Calculations on interstitial boron at the (110) twin boundary in NiSi (MnP structure type) (most energetically favourable interstice, solute density of one atom per 0.68 nm²) with DFT-r2SCAN (remark: not checked against measurements) yield a segregation energy from an interstitial site in bulk NiSi (negative if bound) of -0.45 eV.